Computed values

r²SCAN gives K3Tb(PO4)2 (P21/m) (remark: 4f levels left out) a computed VBM–CBM gap of 5.94 eV.

HSE06 gives Nb2Bi24O41 (P222) a computed VBM–CBM gap of 2.68 eV.